a-InGaZnO4 at a low density of 5.24 g/cm³, Zn atom (bonded to 4 O; 2.47 Å from the defect) at interstitial H (charge +1; as a hydroxyl; nearest metals Zn at 2.4 Å, Zn at 2.5 Å, In at 2.7 Å, Ga at 3.5 Å and In at 3.6 Å) / r2SCAN (remark: such values missed their lab check; a learned potential made the glass) / C_Q (e²qQ/h) of ⁶⁷Zn 19.8 MHz / electric-field-gradient (EFG) asymmetry η 0.56